Relaxed structures from a DFT study of an ordered monolayer of the phosphonic acid C6H7O3P (R-PO(OH)2 → RPO3H* + H*, R = phenyl, H* on a surface anion) on bare RuO2(110)

They can include metastable forms, forms that only their symmetry keeps from distorting, and reference structures, such as a clean host or a free molecule. Many lattices were held, and may come from another functional. Learned potentials proposed many of the starting structures, and made any amorphous part.

A slab (12 C, 14 H, 30 O, 2 P and 12 Ru atoms), relaxed in rev-vdW-DF2 with the first 12 atoms held:
70
Lattice="5.1393 -3.4846 0 3.544 5.2269 0 0 0 36" pbc="T T F"
O 2.57 -1.742 1
O 0 0 1
Ru 3.855 -2.614 2.229
O 4.937 -1.017 2.229
Ru 1.285 -0.871 2.229
O 2.367 0.725 2.229
Ru 4.342 0.871 2.229
O 6.316 1.017 2.229
Ru 1.772 2.613 2.229
O 3.747 2.759 2.229
O 2.57 -1.742 3.457
O 0 0 3.457
O 4.354 0.894 4.147
O 1.788 2.631 4.149
Ru 2.581 -1.726 5.396
O 4.55 -1.583 5.362
Ru 0.013 0.02 5.4
Ru 5.637 0.013 5.379
O 1.985 0.156 5.369
O 6.725 1.618 5.413
Ru 3.065 1.756 5.383
O 4.153 3.361 5.417
O 6.903 -0.859 6.635
O 4.355 0.864 6.622
O 5.201 -3.369 7.344
O 2.632 -1.662 7.322
O 3.807 2.851 8.435
Ru 4.385 0.969 8.542
Ru 3.91 -2.533 8.587
Ru 1.329 -0.792 8.57
O 2.426 0.788 8.61
O 6.354 1.075 8.56
Ru 1.847 2.686 8.573
O 4.998 -0.901 8.697
O 5.158 -3.453 9.708
O 6.107 3.474 9.895
H 5.623 2.802 10.445
O 4.377 1.392 10.591
O 2.133 2.704 10.671
H 8.3 1.732 11.224
P 3.067 1.658 11.378
H 5.883 -1.043 11.461
O 2.147 0.423 11.546
O 5.056 -0.947 12.033
H 2.482 -0.436 12.12
O 7.935 1.793 12.18
P 4.233 -2.016 12.825
O 2.82 -1.491 12.889
H 5.463 1.218 12.898
C 3.519 2.13 13.051
H 6.786 -0.372 13.52
C 4.729 1.654 13.57
C 2.581 2.718 13.914
H 1.082 -0.314 14.171
C 4.795 -2.201 14.521
C 0.62 0.346 14.911
C 4.984 1.734 14.94
H 3.451 -0.645 15.171
H 5.937 1.374 15.333
C 2.837 2.782 15.28
C 4.205 -1.366 15.486
C 4.029 2.273 15.799
H 7.233 -0.266 15.95
C 0.976 0.244 16.258
H 1.712 -0.501 16.564
C 4.573 -1.467 16.825
H 4.22 2.315 16.875
C 5.526 -2.413 17.214
H 4.111 -0.809 17.567
H 0.671 0.98 18.265

A slab (12 C, 14 H, 30 O, 2 P and 12 Ru atoms), relaxed in rev-vdW-DF2 with the first 12 atoms held:
70
Lattice="0.9744 6.9692 0 -5.1393 3.4846 0 0 0 36" pbc="T T F"
O 0 0 1
O -2.569 1.742 1
Ru -1.285 0.871 2.229
O -0.202 2.467 2.229
Ru -3.854 2.613 2.229
O -2.772 4.21 2.229
Ru -0.797 4.356 2.229
Ru -3.367 6.098 2.229
O -1.393 6.244 2.229
O -3.962 7.986 2.229
O 0 0 3.457
O -2.569 1.742 3.457
O -0.791 4.363 4.15
O -3.366 6.107 4.151
Ru -2.565 1.749 5.4
O -0.595 1.888 5.385
Ru -5.132 3.49 5.395
O -3.162 3.631 5.384
Ru -2.079 5.234 5.386
O -0.993 6.835 5.401
Ru -4.651 6.974 5.39
O -3.562 8.575 5.398
O -0.812 4.365 6.636
O -3.355 6.094 6.643
O -2.551 1.775 7.336
O -5.112 3.513 7.328
O -0.217 2.49 8.544
O -3.928 8.036 8.486
Ru -1.278 0.87 8.551
Ru -3.831 2.666 8.563
Ru -0.761 4.396 8.575
Ru -3.386 6.144 8.581
O -1.411 6.262 8.605
O -2.732 4.265 8.665
O 0 0 9.766
O -2.552 1.742 9.797
H -1.984 2.078 10.586
O -0.463 4.485 10.584
O -3.638 6.275 10.652
H -4.194 10.223 10.849
P 0.198 3.323 11.379
O -0.808 2.172 11.546
H -3.24 4.994 11.509
O -2.875 4.285 12.136
O -4.067 9.894 12.137
H -1.899 2.135 12.526
P -3.779 3.244 12.898
H -2.433 6.467 12.876
O -2.744 2.093 13.129
C -4.454 7.215 13.066
H -1.211 4.635 13.574
C -3.209 6.808 13.558
C -0.256 4.274 13.957
H -1.089 0.815 14.123
C -4.201 3.709 14.583
C -0.343 0.686 14.906
C -2.94 6.866 14.926
H -2.277 3.112 15.35
C 0.037 4.367 15.314
H -1.969 6.528 15.292
C -3.263 3.5 15.603
C -3.884 7.379 15.809
H -0.693 4.807 15.998
C -0.673 0.939 16.24
H -1.68 1.282 16.49
C -3.594 3.759 16.931
H -3.668 7.432 16.88
C -4.873 4.219 17.252
H -2.855 3.589 17.719
H -0.002 0.928 18.294

A slab (12 C, 14 H, 30 O, 2 P and 12 Ru atoms), relaxed in rev-vdW-DF2 with the first 12 atoms held:
70
Lattice="5.1393 -3.4846 0 3.544 5.2269 0 0 0 36" pbc="T T F"
O 2.57 -1.742 1
O 0 0 1
Ru 3.855 -2.614 2.229
O 4.937 -1.017 2.229
Ru 1.285 -0.871 2.229
O 2.367 0.725 2.229
Ru 4.342 0.871 2.229
O 6.316 1.017 2.229
Ru 1.772 2.613 2.229
O 3.747 2.759 2.229
O 2.57 -1.742 3.457
O 0 0 3.457
O 4.349 0.886 4.15
O 1.783 2.625 4.152
Ru 2.578 -1.732 5.396
O 4.548 -1.589 5.371
Ru 0.009 0.013 5.396
Ru 5.633 0.01 5.384
O 1.98 0.152 5.377
O 6.721 1.612 5.404
Ru 3.063 1.751 5.388
O 4.15 3.355 5.41
O 6.903 -0.858 6.638
O 4.355 0.866 6.634
O 5.179 -3.404 7.343
O 2.619 -1.688 7.321
O 3.79 2.833 8.462
Ru 3.904 -2.557 8.578
Ru 1.312 -0.809 8.559
O 2.404 0.77 8.584
Ru 4.369 0.952 8.563
O 6.338 1.055 8.581
Ru 1.83 2.666 8.571
O 4.986 -0.924 8.677
O 0.011 0.006 9.719
O 2.57 -1.733 9.811
O 4.307 1.294 10.613
O 2.072 2.633 10.681
H 5.97 3.272 10.775
H 8.387 1.622 11.091
H 5.811 -1.108 11.447
P 3.02 1.61 11.394
O 2.085 0.377 11.602
O 4.983 -1.054 12.028
H 2.409 -0.494 12.079
O 8.076 1.64 12.105
O 6.237 3.387 12.535
P 4.159 -2.208 12.699
C 3.407 2.102 13.086
H 5.094 0.772 13.166
H 6.889 -0.024 13.331
C 4.434 1.412 13.744
C 2.555 2.928 13.829
H 1.319 0.207 14.15
C 4.555 -2.295 14.445
C 0.619 0.62 14.881
H 2.698 -1.377 15.033
C 4.586 1.525 15.124
C 2.748 3.078 15.201
C 3.643 -1.793 15.383
H 5.366 0.954 15.63
H 7.242 0.265 15.77
C 3.751 2.368 15.856
C 0.91 0.569 16.243
H 1.856 0.142 16.578
C 3.932 -1.859 16.746
H 3.882 2.473 16.937
C 5.139 -2.417 17.176
H 3.212 -1.483 17.477
H 5.368 -2.466 18.244

A slab (12 C, 14 H, 42 O, 2 P and 18 Ru atoms), relaxed in rev-vdW-DF2 with the first 18 atoms held:
88
Lattice="-1.5952 8.7116 0 -6.1137 -3.4846 0 0 0 36" pbc="T T F"
O 0 0 1
O -2.569 1.742 1
O -5.139 3.484 1
O -6.316 -1.017 2.229
Ru -4.341 -0.871 2.229
O -2.367 -0.726 2.229
Ru -1.285 0.871 2.229
O -4.937 1.017 2.229
Ru -3.854 2.613 2.229
O -2.772 4.21 2.229
Ru -6.424 4.356 2.229
Ru -0.797 4.356 2.229
O -5.341 5.952 2.229
Ru -3.367 6.098 2.229
O -1.393 6.244 2.229
O 0 0 3.457
O -2.569 1.742 3.457
O -5.139 3.484 3.457
O -4.351 -0.885 4.144
O -0.809 4.336 4.142
O -3.381 6.083 4.138
O -1.974 -0.156 5.375
Ru -5.633 -0.01 5.37
O -4.55 1.59 5.376
Ru -2.577 1.726 5.402
O -0.606 1.866 5.414
O -7.118 3.327 5.365
Ru -5.149 3.471 5.402
O -3.179 3.613 5.408
Ru -2.095 5.217 5.365
O -5.744 5.356 5.402
Ru -4.657 6.957 5.37
Ru -1.601 8.693 5.407
O -4.336 -0.887 6.614
O -0.814 4.365 6.604
O -3.366 6.104 6.618
O -2.612 1.655 7.348
O -5.181 3.432 7.332
O -1.636 8.621 7.345
O -6.368 -1.08 8.452
Ru -4.416 -0.912 8.535
O -2.811 4.163 8.509
Ru -0.853 4.287 8.522
O -5.402 5.919 8.535
Ru -1.337 0.8 8.609
O -5.009 0.981 8.565
Ru -3.871 2.555 8.589
Ru -6.453 4.295 8.592
Ru -3.42 6.038 8.553
O -2.435 -0.806 8.664
O -1.436 6.177 8.652
O -2.607 1.691 9.684
O -1.595 8.68 9.862
O -5.092 3.481 9.992
H -4.589 4.243 10.409
O -4.69 -0.753 10.598
O -0.852 3.998 10.56
O -3.628 5.734 10.564
H -1.711 8.109 10.741
H -5.135 2.31 11.195
H -3.375 -0.934 11.431
P -5.693 0.188 11.357
O -4.97 1.515 11.8
P -3.157 6.534 11.821
O -1.74 7.053 11.793
O -2.534 -0.938 11.997
H -1.497 1.578 12.02
H -5.594 5.244 12.713
C -6.039 -0.672 12.88
C -0.879 1.784 12.899
C -3.471 5.412 13.182
C -4.776 4.923 13.367
H -1.424 5.371 13.863
C -5.255 -0.404 14.015
H -4.516 0.4 13.988
C -2.437 4.997 14.03
H -1.778 0.217 14.063
C -1.04 1.021 14.057
C -5.036 4.018 14.394
H -6.052 3.638 14.527
C -2.707 4.098 15.062
C -5.42 -1.178 15.162
C -0.251 1.275 15.181
C -4.003 3.607 15.241
H -1.898 3.764 15.715
H -4.801 -0.984 16.041
H -4.209 2.895 16.045
H -0.37 0.662 16.078

A slab (12 C, 14 H, 42 O, 2 P and 18 Ru atoms), relaxed in rev-vdW-DF2 with the first 18 atoms held:
88
Lattice="7.7089 -5.2269 0 3.544 5.2269 0 0 0 36" pbc="T T F"
O 5.139 -3.485 1
O 2.57 -1.742 1
O 0 0 1
Ru 6.424 -4.356 2.229
O 7.507 -2.76 2.229
Ru 3.855 -2.614 2.229
O 4.937 -1.017 2.229
Ru 1.285 -0.871 2.229
Ru 6.911 -0.871 2.229
O 8.886 -0.725 2.229
O 2.367 0.725 2.229
Ru 4.342 0.871 2.229
O 6.316 1.017 2.229
Ru 1.772 2.613 2.229
O 3.747 2.759 2.229
O 5.139 -3.485 3.457
O 2.57 -1.742 3.457
O 0 0 3.457
O 6.917 -0.866 4.145
O 4.344 0.879 4.145
O 1.777 2.618 4.144
Ru 5.144 -3.477 5.399
O 7.114 -3.339 5.39
Ru 2.573 -1.735 5.407
Ru 8.202 -1.739 5.376
O 4.544 -1.594 5.384
O 9.286 -0.136 5.397
Ru 0.003 0.005 5.411
Ru 5.63 0.005 5.373
O 1.974 0.146 5.391
O 6.715 1.607 5.395
Ru 3.058 1.748 5.376
O 4.146 3.349 5.399
O 6.919 -0.875 6.617
O 4.335 0.88 6.619
O 1.774 2.612 6.629
O 5.161 -3.472 7.325
O 2.567 -1.712 7.341
O 0.015 0.014 7.37
O 4.933 -1.036 8.52
Ru 6.906 -0.842 8.544
Ru 4.378 0.863 8.542
O 6.333 1.045 8.489
Ru 7.401 2.605 8.542
Ru 6.446 -4.343 8.594
O 7.531 -2.718 8.608
Ru 1.281 -0.843 8.613
O 8.881 -0.712 8.559
O 2.399 0.761 8.632
Ru 1.792 2.642 8.562
O 3.765 2.751 8.586
O 7.715 -5.188 9.765
O 8.668 1.752 9.829
O 6.136 3.461 9.848
O 9.566 -2.394 10.579
O 6.798 -0.652 10.574
O 4.585 0.712 10.608
H 5.184 -2.907 10.676
H 3.07 -1.464 10.67
H 7.67 -4.444 11.159
P 5.471 -0.388 11.347
H 3.335 0.86 11.468
O 4.669 -1.662 11.576
P 1.532 2.061 11.848
O 7.781 -3.739 11.9
H 8.795 -0.333 12.048
O 2.474 0.819 12.039
H 5.918 2.378 12.159
C 5.831 0.364 12.937
C 9.17 -0.678 13.015
C 5.988 1.752 13.049
C 9.443 -2.041 13.211
H 9.182 1.283 13.895
H 5.753 -1.522 13.989
C 5.89 -0.442 14.084
C 9.388 0.223 14.055
C 6.208 2.332 14.298
H 2.784 -1.811 14.373
C 2.228 2.728 14.442
H 2.47 1.671 14.575
C 9.876 -0.23 15.282
C 6.107 0.142 15.331
C 6.267 1.527 15.438
C 10.15 -1.588 15.476
H 10.053 0.481 16.092
H 6.158 -0.487 16.223
H 6.434 1.981 16.418
H 2.838 3.29 16.432

A slab (12 C, 14 H, 42 O, 2 P and 18 Ru atoms), relaxed in rev-vdW-DF2 with the first 18 atoms held:
88
Lattice="-1.5952 8.7116 0 -6.1137 -3.4846 0 0 0 36" pbc="T T F"
O 0 0 1
O -2.569 1.742 1
O -5.139 3.484 1
O -6.316 -1.017 2.229
Ru -4.341 -0.871 2.229
O -2.367 -0.726 2.229
Ru -1.285 0.871 2.229
O -4.937 1.017 2.229
Ru -3.854 2.613 2.229
O -2.772 4.21 2.229
Ru -6.424 4.356 2.229
Ru -0.797 4.356 2.229
O -5.341 5.952 2.229
Ru -3.367 6.098 2.229
O -1.393 6.244 2.229
O 0 0 3.457
O -2.569 1.742 3.457
O -5.139 3.484 3.457
O -4.351 -0.886 4.145
O -0.809 4.336 4.143
O -3.382 6.083 4.14
O -1.976 -0.157 5.374
Ru -5.633 -0.011 5.373
O -4.55 1.589 5.376
Ru -2.578 1.726 5.401
O -0.607 1.866 5.413
O -7.118 3.327 5.365
Ru -5.149 3.471 5.4
O -3.179 3.613 5.407
Ru -2.094 5.216 5.368
O -5.745 5.356 5.403
Ru -4.658 6.956 5.373
Ru -1.603 8.693 5.404
O -4.337 -0.888 6.62
O -0.814 4.362 6.608
O -3.365 6.103 6.621
O -2.61 1.657 7.347
O -5.178 3.433 7.329
O -1.643 8.622 7.34
O -6.365 -1.083 8.462
Ru -4.414 -0.913 8.543
O -2.807 4.165 8.516
Ru -0.849 4.286 8.527
O -5.405 5.918 8.533
Ru -1.337 0.798 8.611
O -5.004 0.981 8.57
Ru -3.87 2.559 8.585
Ru -6.459 4.297 8.582
Ru -3.421 6.038 8.556
O -2.435 -0.807 8.668
O -1.436 6.174 8.65
O -2.604 1.696 9.68
O -1.606 8.657 9.859
O -5.101 3.497 9.975
H -4.615 4.266 10.4
O -4.677 -0.76 10.619
O -0.831 4 10.564
O -3.653 5.731 10.573
H -1.731 8.027 10.722
H -5.153 2.35 11.13
P -5.657 0.214 11.358
H -3.375 -0.941 11.515
O -4.95 1.563 11.738
P -3.178 6.512 11.837
O -1.759 7.041 11.755
H -6.045 -2.553 12.094
O -2.536 -0.961 12.081
H -2.729 3.647 12.078
C -5.973 -0.558 12.936
C -6.112 -1.952 13.001
C -3.156 4.003 13.02
C -3.451 5.365 13.19
H -3.184 2.042 13.905
H -5.934 1.303 14.043
C -6.04 0.217 14.104
C -3.409 3.101 14.053
C -0.197 0.913 14.233
H -1.883 8.536 14.274
C -4.008 5.816 14.397
H -4.276 6.869 14.512
C -6.236 -0.411 15.332
C -3.952 3.554 15.256
C -6.367 -1.802 15.398
C -4.252 4.909 15.428
H -4.151 2.845 16.065
H -6.292 0.189 16.244
H -0.402 1.196 16.365
H -4.696 5.259 16.363

A slab (6 C, 7 H, 27 O, 1 P and 12 Ru atoms), relaxed in rev-vdW-DF2 with the first 12 atoms held:
53
Lattice="0.9744 6.9692 0 -5.1393 3.4846 0 0 0 36" pbc="T T F"
O 0 0 1
O -2.569 1.742 1
Ru -1.285 0.871 2.229
O -0.202 2.467 2.229
Ru -3.854 2.613 2.229
O -2.772 4.21 2.229
Ru -0.797 4.356 2.229
Ru -3.367 6.098 2.229
O -1.393 6.244 2.229
O -3.962 7.986 2.229
O 0 0 3.457
O -2.569 1.742 3.457
O -0.795 4.354 4.142
O -3.37 6.099 4.142
Ru -2.57 1.745 5.409
O -0.599 1.882 5.404
Ru -5.136 3.485 5.408
Ru 0.488 3.485 5.375
O -3.166 3.627 5.4
Ru -2.08 5.23 5.371
O -0.995 6.831 5.393
O -3.566 8.571 5.386
O -0.807 4.367 6.62
O -3.352 6.094 6.621
O 0.97 6.933 7.351
O -1.626 8.692 7.35
O -0.23 2.424 8.467
O -3.965 7.984 8.534
O -2.772 4.208 8.597
Ru -0.797 4.321 8.551
Ru -3.397 6.087 8.555
O -1.42 6.2 8.628
Ru -0.341 7.793 8.558
Ru -2.884 9.576 8.595
O 0.947 6.985 9.835
O -1.575 8.684 9.836
O -0.647 4.161 10.541
O -3.594 6.168 10.532
H 0.052 0.531 10.697
H -2.13 1.96 10.713
P 0.249 3.13 11.32
O -0.554 1.893 11.7
H -0.194 5.867 12.226
C -4.208 7.561 12.684
C 0.576 5.422 12.86
H -2.908 5.948 13.329
C -3.203 6.99 13.483
C -3.909 9.68 13.823
H -0.009 0.281 13.928
C -2.559 7.765 14.445
C -2.906 9.11 14.61
H -1.767 7.324 15.055
H -3.356 2.75 15.351

A slab (6 C, 7 H, 27 O, 1 P and 12 Ru atoms), relaxed in rev-vdW-DF2 with the first 12 atoms held:
53
Lattice="5.1393 -3.4846 0 3.544 5.2269 0 0 0 36" pbc="T T F"
O 2.57 -1.742 1
O 0 0 1
Ru 3.855 -2.614 2.229
O 4.937 -1.017 2.229
Ru 1.285 -0.871 2.229
O 2.367 0.725 2.229
Ru 4.342 0.871 2.229
O 6.316 1.017 2.229
Ru 1.772 2.613 2.229
O 3.747 2.759 2.229
O 2.57 -1.742 3.457
O 0 0 3.457
O 4.348 0.887 4.142
O 1.786 2.627 4.14
Ru 2.582 -1.73 5.402
O 4.553 -1.591 5.369
Ru 0.008 0.013 5.402
Ru 5.631 0.011 5.365
O 1.977 0.152 5.381
O 6.721 1.611 5.402
Ru 3.065 1.75 5.372
O 4.152 3.356 5.412
O 6.894 -0.865 6.604
O 4.356 0.864 6.62
O 5.166 -3.427 7.339
O 2.64 -1.687 7.354
O 3.78 2.81 8.444
Ru 1.814 2.67 8.516
Ru 3.896 -2.567 8.632
Ru 1.323 -0.843 8.588
O 2.369 0.784 8.579
Ru 4.351 0.927 8.556
O 6.328 1.05 8.581
O 5 -0.946 8.669
O 2.587 -1.708 9.685
O 3.566 5.199 10.04
H 3.056 4.436 10.436
O 4.164 1.101 10.598
O 2.195 2.831 10.574
H 1.156 0.462 11.19
P 2.969 1.72 11.351
O 1.915 0.649 11.832
H 5.657 2.458 12.11
C 3.622 2.452 12.842
C 4.992 2.738 12.93
H 6.823 -0.876 13.799
C 2.751 2.831 13.877
H 3.009 -1.592 14.115
C 5.488 3.399 14.055
C 3.256 3.491 14.995
C 4.623 3.775 15.083
H 2.581 3.79 15.8
H 1.469 -0.927 15.958

A slab (6 C, 7 H, 27 O, 1 P and 12 Ru atoms), relaxed in rev-vdW-DF2 with the first 12 atoms held:
53
Lattice="0.9744 6.9692 0 -5.1393 3.4846 0 0 0 36" pbc="T T F"
O 0 0 1
O -2.569 1.742 1
Ru -1.285 0.871 2.229
O -0.202 2.467 2.229
Ru -3.854 2.613 2.229
O -2.772 4.21 2.229
Ru -0.797 4.356 2.229
Ru -3.367 6.098 2.229
O -1.393 6.244 2.229
O -3.962 7.986 2.229
O 0 0 3.457
O -2.569 1.742 3.457
O -0.788 4.364 4.141
O -3.362 6.112 4.141
Ru -2.565 1.754 5.402
O -0.596 1.892 5.382
Ru -5.134 3.495 5.408
O -3.162 3.635 5.379
Ru -2.076 5.235 5.366
O -0.991 6.839 5.403
Ru -4.649 6.976 5.372
O -3.562 8.58 5.402
O -0.806 4.371 6.617
O -3.358 6.08 6.607
O -2.552 1.779 7.331
O -5.106 3.532 7.359
O -0.176 2.486 8.549
Ru -0.758 4.366 8.544
Ru -3.342 6.131 8.527
O -3.935 8.02 8.467
Ru -1.278 0.884 8.592
Ru -3.836 2.653 8.606
O -1.375 6.246 8.586
O -2.726 4.252 8.652
O -5.107 3.559 9.734
O -1.616 8.69 9.947
H -2.097 7.995 10.466
O -0.538 4.208 10.597
O -3.343 6.492 10.575
H 0.005 1.176 11.111
P -4.669 6.795 11.335
O -0.131 1.913 11.785
H -0.09 5.987 12.256
C -4.222 7.651 12.837
C 0.549 5.51 13.002
H -3.094 5.981 13.636
C -3.39 7.024 13.778
C -4.126 9.709 14.108
H -0.238 0.305 14.223
C -2.933 7.743 14.881
C -3.298 9.084 15.044
H -2.281 7.26 15.611
H -3.903 2.676 15.905
